Simulation summary

Cl5Cs2MoO (space group I4mm, #107), N(O), 1 in 4 by HSE → theoretical E_gap (HOMO-LUMO) 1.734 eV, total spin moment per cell 3 μB, maximum local spin moment 0.499 μB